DFT results

(111) face of bare copper, ordered monolayer of the phosphonic acid C4H11O3P (R-PO(OH)2 → RPO3* + H2, R = butyl) by optB88-vdW on rev-vdW-DF2 geometries (remark: this kind of calculation missed its lab check; at one density or more, includes a rearrangement of the surface; at one density or more, without spin, though the layer may be magnetic) → most stable coverage by energy per molecule (among 3.64, 4.55 and 5.21) 4.55 molecules/nm²
clean Cu₂O(111), ordered monolayer of the sulfonic acid C10H5F17O3S (R-SO3H → RSO3* + H*, R = 1H,1H,2H,2H-perfluorodecyl, H* on a surface anion) by rev-vdW-DF2 (remark: this kind of calculation missed its lab check; a non-stoichiometric surface may be more stable; at one density or more, includes a rearrangement of the surface) → most stable coverage by energy per molecule (among 1.61, 2.15 and 3.23) 3.23 molecules/nm²
bare (001)-oriented monoclinic HfO₂ surface, ordered monolayer of the thiol C11H24S (R-SH → RS* + H*, R = undecyl, H* on a surface anion) by BEEF-vdW on rev-vdW-DF2 geometries (remark: this kind of calculation missed its lab check; at one density or more, includes a rearrangement of the surface) → coverage Γ with the lowest energy per adsorbed molecule (2.53 or 3.79) 2.53 molecules/nm²
bare Pt(111), ordered monolayer of the thiol C6H6S (R-SH → RS* + ½ H2, R = phenyl) by r2SCAN+rVV10 on rev-vdW-DF2 geometries (remark: this kind of calculation missed its lab check) → most stable coverage by energy per molecule (among 3.75, 4.28 and 5) 3.75 molecules/nm²
bare W(110), ordered monolayer of the amine C10H6F17N (R-NH2 → RNH2*, R = 1H,1H,2H,2H-perfluorodecyl) by r2SCAN+rVV10 on rev-vdW-DF2 geometries (remark: this kind of calculation missed its lab check) → most stable coverage by energy per molecule (among 2.36, 2.83 and 3.54) 2.83 molecules/nm²
α-cristobalite SiO₂(101) with 4.9 Q³ silanols per nm², ordered monolayer of the silanetriol C7H10O3Si (O-H* + R-Si(OH)3 → O-Si(OH)2R* + H2O, R = benzyl) by rev-vdW-DF2 (remark: this kind of calculation missed its lab check; the silanes aren't cross-linked) → coverage Γ with the lowest energy per adsorbed molecule (2.45 or 4.9) 2.45 molecules/nm²
(110) face of bare tantalum, ordered monolayer of the thiol C10H5F17S (R-SH → RS* + ½ H2, R = 1H,1H,2H,2H-perfluorodecyl) by r2SCAN+rVV10 on rev-vdW-DF2 geometries (remark: this kind of calculation missed its lab check) → most stable coverage by energy per molecule (among 2.61, 3.26 and 3.72) 3.26 molecules/nm²
(0001) face of bare ruthenium, ordered monolayer of the thiol C12H26S (R-SH → RS* + ½ H2, R = dodecyl) by rev-vdW-DF2 (remark: this kind of calculation missed its lab check) → most stable coverage by energy per molecule (among 3.97, 4.54 and 5.29) 3.97 molecules/nm²
(110) face of bare molybdenum, ordered monolayer of the carboxylic acid C3H6O2 (R-COOH → RCOO* + ½ H2, R = ethyl) by rev-vdW-DF2 (remark: this kind of calculation missed its lab check; at one density or more, a carboxylate has bent over, and binds through its carbon too) → most stable coverage by energy per molecule (among 3.58, 4.09 and 4.77) 3.58 molecules/nm²
β-Si₃N₄(0001) surface bearing 6.0 OH and 6.0 NH per square nanometer, ordered monolayer of the silanetriol C18H40O3Si (O-H* + R-Si(OH)3 → O-Si(OH)2R* + H2O, R = octadecyl) by rev-vdW-DF2 (remark: this kind of calculation missed its lab check; the silanes aren't cross-linked) → coverage Γ with the lowest energy per adsorbed molecule (2 or 4) 2.00 molecules/nm²
bare α-Al2O3(0001), ordered monolayer of the phosphonic acid C6H7O3P (R-PO(OH)2 → RPO3H* + H*, R = phenyl, H* on a surface anion) by BEEF-vdW on rev-vdW-DF2 geometries (remark: this kind of calculation missed its lab check; at one density or more, protons moved, so the layer isn't quite the equation's product; at one density or more, includes a rearrangement of the surface) → most stable coverage by energy per molecule (among 2.56, 3.41 and 5.11) 2.56 molecules/nm²
bare (-111)-oriented monoclinic ZrO₂ surface, ordered monolayer of the thiol C12H10S (R-SH → RS* + H*, R = biphenyl-4-yl, H* on a surface anion) by r2SCAN+rVV10 on rev-vdW-DF2 geometries (remark: this kind of calculation missed its lab check; at one density or more, protons moved, so the layer isn't quite the equation's product) → coverage Γ with the lowest energy per adsorbed molecule (2.25 or 4.51) 2.25 molecules/nm²
bare anatase TiO₂(101) slab, ordered monolayer of the amine C18H39N (R-NH2 → RNH2*, R = octadecyl) by optB88-vdW on rev-vdW-DF2 geometries (remark: this kind of calculation missed its lab check) → most stable coverage by energy per molecule (among 2.58, 3.45 and 5.17) 2.58 molecules/nm²
bare Co(0001), ordered monolayer of the sulfonic acid C18H38O3S (R-SO3H → RSO3* + ½ H2, R = octadecyl) by optB88-vdW on rev-vdW-DF2 geometries (remark: this kind of calculation missed its lab check) → most stable coverage by energy per molecule (among 3.17, 3.81 and 4.76) 4.76 molecules/nm²
clean TiN(100), ordered monolayer of the phosphonic acid C10H6F17O3P (R-PO(OH)2 → RPO3H* + ½ H2, R = 1H,1H,2H,2H-perfluorodecyl) by r2SCAN+rVV10 on rev-vdW-DF2 geometries (remark: this kind of calculation missed its lab check) → most stable coverage by energy per molecule (among 2.8, 3.2 and 3.74) 3.20 molecules/nm²
bare Ir(111), ordered monolayer of the thiol C18H38S (R-SH → RS* + ½ H2, R = octadecyl) by BEEF-vdW on rev-vdW-DF2 geometries (remark: this kind of calculation missed its lab check) → most stable coverage by energy per molecule (among 3.93, 4.49 and 5.24) 3.93 molecules/nm²